Simulation summary

[r2SCAN meta-GGA] Pd8SiTe2 (space group C2/m, #12): electrons per atom (filled shells, Pd 4d) = 9.3, band centre from the Fermi level (filled shells, Pd 4d) = -3.03 eV, electrons per atom (filled shells, Si 3p) = 2.7, band centre from the Fermi level (filled shells, Si 3p) = -4.41 eV, electrons per atom (filled shells, Te 5s) = 1.7, band centre from the Fermi level (filled shells, Te 5s) = -12.81 eV